DFT results

## clean ruthenium (0001) surface, reaction AlEt3 → AlEt2* + Et* (AlEt3 = triethylaluminium) at a full inhibitor layer of aniline (bound by aniline → C6H6N* + ½ H2; 1.9 per nm²), less one molecule per cell,, at a gas pressure of 10 Pa, in a 1.57 nm² simulation cell
transition-state theory on optB88-vdW//r²SCAN+rVV10 results
remark: not checked against measurements; an unconfirmed saddle; with estimated vibrations
lg(k_rev/s⁻¹), T = 250 °C: 11.8
base-10 logarithm of the per-site forward rate in s⁻¹ at 250 °C, assuming no reverse reaction: 4.3